First-principles data

Formula & Functional & Remark & ΔE$_{ads}$ from the free atom (negative = exothermic) [eV] \\
\hline
a single Cu adatom on Cu(100) with Pt in a quarter of its top layer & GGA-PBEsol & the same calculation in r2SCAN+rVV10 missed its lab check on metal adatoms; the added element's arrangement is assumed & -3.470 \\